DFT results

- Ba2MnO5C in Pmc2_1, No. 26: r2SCAN meta-GGA largest site-resolved magnetic moment 3.97 Bohr magnetons, μ0M 0.00 T, energy change from FM to the most stable non-FM ordering -75 meV per magnetic atom
- Ni5Co12Th2 in R-3m, No. 166: r2SCAN meta-GGA largest site-resolved magnetic moment 1.85 Bohr magnetons, μ0M 1.03 T, magnitude of the spin polarisation of the Fermi-level density of states 63 %, energy change from FM to the most stable non-FM ordering 93 meV per magnetic atom
- Mn6Li5N6 in I4/mmm, No. 139: r2SCAN meta-GGA largest site-resolved magnetic moment 3.44 Bohr magnetons, μ0M 0.00 T, magnitude of the spin polarisation of the Fermi-level density of states 0.0 %, energy change from FM to the most stable non-FM ordering -665 meV per magnetic atom
- VLaKO4 in P4/nmm, No. 129: r2SCAN+rVV10 largest site-resolved magnetic moment 0.68 Bohr magnetons, μ0M 0.00 T, energy change from FM to the most stable non-FM ordering -46 meV per magnetic atom
- Ni3PrO6 in C2, No. 5: r2SCAN meta-GGA (remark: 4f moments left out) largest site-resolved magnetic moment 1.60 Bohr magnetons, μ0M 0.00 T, energy change from FM to the most stable non-FM ordering -1 meV per magnetic atom
- CrK4S3 in Cc, No. 9: r2SCAN meta-GGA largest site-resolved magnetic moment 3.17 Bohr magnetons, μ0M 0.00 T, energy change from FM to the most stable non-FM ordering -3 meV per magnetic atom
- Mn2NiCl6 in P-31m, No. 162: GGA-PBE largest site-resolved magnetic moment 4.35 Bohr magnetons, μ0M 0.10 T, energy change from FM to the most stable non-FM ordering -19 meV per magnetic atom
- Na2MgMnO4 in P2/m: r2SCAN+U largest site-resolved magnetic moment 2.68 Bohr magnetons, μ0M 0.00 T, energy change from FM to the most stable non-FM ordering -2 meV per magnetic atom